First-principles data

1. Ag3TeS3F (R3m): DFT-PBEsol E_f -0.26 eV per atom
2. W5V2 (C2/m): DFT-PBEsol cell volume per atom 14.9 Å^3/atom